crystal  symmetry  system  functional  remark  result
monoclinic ZrO2  P21/c  Be on Zr's site, charge 0  r2SCAN  metastable, as the same atoms form a lower defect  Bader charge of O (one atom 1.7 Å from the defect's centre) -1.44 e; Bader charge of O (mean over 2 atoms 1.8 Å from the defect's centre) -1.47 e; Bader charge of O (one atom 2.3 Å from the defect's centre) -0.68 e; Bader charge of O (one atom 2.4 Å from the defect's centre) -0.74 e; Bader charge of O (one atom 2.7 Å from the defect's centre) -1.30 e; Bader charge of O (one atom 2.8 Å from the defect's centre) -1.30 e
Mg segregant at the coincidence interface between Rh(111) and β-Si3N4(0001)  -  one solute atom per 1.56 nm², matched at 25:3 surface cells, rotated by 30°, Si3N4 strained by 2% and 2%  r2SCAN  not checked against measurements; an idealized interface, with no sites tried inside the Si3N4; the host has moments that may be an artifact; the fracture surfaces are metastable  free-surface segregation energy from a substitutional site in bulk Rh (negative if bound) (solute on the Rh fracture surface) -0.73 eV
hexacoordinate site on the (100) face of ScF3  -  reaction Sc(Me2amd)3* → Sc vacancy + Sc(Me2amd)3(g) (Me2amd = N,N'-dimethylacetamidinate) at a top Sc atom (originally bonded to 6 F), 1.62 nm² cell  r2SCAN+rVV10  not checked against measurements; a state may be metastable; includes a rearrangement of the surface; the vacancy's form may be peculiar to r2SCAN+rVV10  desorption energy of the etch product 3.58 eV
monoclinic P21/c Hf0.5Zr0.5O2 co-doped with Sr (6.25%) and W (6.25%) on the cation sublattice  -  stress-free, one quasi-random Hf14Zr14Sr2W2O64 cell  HSE06 on r2SCAN+rVV10 geometries  not checked against measurements  highest filled level relative to the polar Pca21 phase's (aligned at the anions) 0.01 eV; lowest empty level relative to the polar Pca21 phase's (aligned at the anions) -0.11 eV
monoclinic HfO2  -  substitutional N on the O site neighboring interstitial Cu, charge -1, spin 1/2, on the O site with 4 Hf at a mean 2.20 Å, about C1 symmetry, nucleus: Cu with 3 O at 1.97 to 2.24 Å, 1 N at 2.11 Å and 6 Hf at 2.63 to 2.82 Å, part of the defect and with the most spin  DD-PBE0 on HSE06 geometries  transition-metal guests' couplings missed their lab check; this charge is never the stable one  isotropic ⁶³Cu hyperfine coupling a 1668 MHz; axial ⁶³Cu hyperfine coupling b (A∥ = a + 2b) 47.0 MHz
reaction Ru(Me-amd)2(CO)2* → Ru(Me-amd)(CO)2* + Me-amd* on Ru(0001) precovered with 5.0 O per nm²  -  1.59 nm² cell, Me-amd: N,N'-dimethylacetamidinate  r2SCAN+rVV10//rev-vdW-DF2  the same calculation in rev-vdW-DF2 missed its lab check on clean surfaces' barriers  activation barrier from the adsorbed reactant 0.52 eV; energy of the transition state relative to the gas-phase reactant -4.03 eV
the reaction Al(CH3CH(CH2)CH3)3* + CuCl* → Al(CH3CH(CH2)CH3)3Cl* + Cu* on Al/Cu-terminated η2-CuAl(001) (axes b < c < a)  -  -  harmonic transition-state theory on RPBE//rev-vdW-DF2  a pose with a barely broken bond is lower; only an estimate, as no saddle converged  log10 of the forward rate constant in s⁻¹ (200 °C, per site at unit coverages) -10.8; log10 of the forward rate constant in s⁻¹ (300 °C, per site at unit coverages) -6.8; log10 of the forward rate constant in s⁻¹ (400 °C, per site at unit coverages) -4.0
substitutional hydrogen on an oxygen site, H_O, in amorphous indium tin zinc oxide (In:Sn:Zn = 3:1:2)  -  -  HSE06  a learned potential made the glass; not checked against measurements; only 6 of 12 sites gave a value; in r2SCAN it would probably ionise first at some sites  standard deviation over sites of the lowest single-hop barrier (charge +1, H moves among the metals) 0.59 eV
a regular Ge-Ge bond near the interface of nitrided GeO2 on Ge(001)  -  1.1 Å into the Ge from interface 2, total charge 0, reaction: among the atoms of Ge-Ge + NH3, a step that breaks Ge-N, Ge-Ge and N-H and forms Ge-H, Ge-H, Ge-O and Ge-N  HSE06  one path at one site in one model; a more direct path may be much lower; an end point may not be fully relaxed; more than one step, with one saddle converged; not checked against measurements  energy of the transition state relative to the neutral site alone and NH3 in the gas 2.65 eV
polar orthorhombic (Pca21) ZrO2 with Mg on 6.25% of the cation sites and Nb on 12.5% of the cation sites  -  stress-free, one quasi-random Zr26Nb4Mg2O64 cell, single domain, axis 1 the long one and 3 along the polarization as counted from fluorite  PBEsol  not checked against measurements  elastic constant C11 324 GPa; elastic constant C22 355 GPa; elastic constant C33 351 GPa; elastic constant C23 117 GPa; elastic constant C13 94 GPa; elastic constant C12 125 GPa
polar orthorhombic (Pca21) HfO2 with La on 6.25% of the cation sites and Ta on 6.25% of the cation sites  -  (001) film at +2% biaxial strain, one quasi-random Hf28La2Ta2O64 cell, uniform polarization reversal with oxygen crossing the cation planes, through Pbcm  PBEsol  not checked against measurements  switching barrier 165.3 meV per formula unit; energy of the reversed state relative to the start, with the dopants left in place -0.2 meV per formula unit; spontaneous polarization (half the charge switched along c) 71.9 μC/cm²
Fd-3m diamond doped to a level of 5.5×10²¹/cm³ by replacing 3.12% of its C with N  -  periodic array of neutral dopants, at the undoped r2SCAN lattice, site symmetry 3m, no spin-orbit coupling  TASK on r2SCAN geometries  not checked against measurements; one dopant per cell can't show mixed charge states  number of free carriers per dopant in the host's bands 0.00
aqueous conversion of [Ti(C4H5O6)(OH)2(H2O)2]⁺ (distorted octahedral, singlet, ligand bound by 1 alcohol O and 1 alcohol OH, protonated at carboxyl O ×2 and coordinated alcohol O) to [Ti(C4H4O6)(OH)(H2O)3]⁺ (octahedral, singlet, ligand bound by 1 alcohol O and 1 carboxyl O, protonated at alcohol O and carboxyl O)  -  balanced by liquid water; ligand, in any protonation state: L-tartrate  r2SCAN-D4/SMD//B3LYP-D4 with no outer waters  not checked against measurements  standard Gibbs energy change at 25 °C -4.2 kJ/mol
reaction 2 Ni(CH2CHCH2)Cp(g) + 6 Al(CH3)2Cl(g) → Ni2Al3(s) + 3 Al(CH3)Cl2(g) + 7 C2H2(g) + 11 CH3(g)  -  -  CCSD(T) with measured sublimation enthalpies and rev-vdW-DF2's formation energy of the solid  -  reaction enthalpy at 298 K 28.10 eV
4H-SiC  P63mc  vanadium (V, which isn't a vacancy) on Si's site next to a vacancy of C, 4H polytype, charge +2, spin 1/2, on the hexagonal site of C and the quasi-cubic site of Si, about Cs symmetry, nucleus: V with 3 C at 1.93 to 2.06 Å, part of the defect and with the most spin  PBEsol on HSE06 geometries  transition-metal guests' couplings missed their lab check; the orbital term is left out, and may be large  isotropic ⁵¹V hyperfine coupling a -42.0 MHz; axial ⁵¹V hyperfine coupling b (A∥ = a + 2b) -63.9 MHz
(110)-oriented germanium in which every top surface atom carries one H atom  -  etch step (*Ge)(*GeH)2GeH + Br(g) → (*Ge)(*GeH)2Ge• + HBr(g) (Br• taking H), 1.36 nm² cell  r2SCAN+rVV10  other bonds change too; the etchant has already bound at the start; the saddle may be that of another motion  zero-point correction to the activation barrier (from the start of the path) -0.02 eV